First-principles data

Calculations on potassium replacing sodium in NaCu3TiSe4 (space group No. 215) (sublattice concentration 1/4) with GGA-PBE yield a length of lattice vector a of 5.964 Å, a ⟨d⟩ from the doped site to its 4 NNs of 2.908 Å and a per-atom volume change ΔV/V_0 of 2.419 %.